Simulation summary

[ωB97M-V/SMD//B3LYP-D4 with no outer waters] aqueous-phase [Co(C6H4N3)(H2O)5]2+, octahedral, quintet, ligand bound by 1 ring N; ligand, in any protonation state: benzotriazole (remark: a ligand is largely a radical, so the oxidation state is only formal): WBI(Co–N_ring) = 0.21, min. Co–O(aqua) Wiberg bond order (WBO) = 0.15, Co–H₂O Wiberg bond order (highest value) = 0.16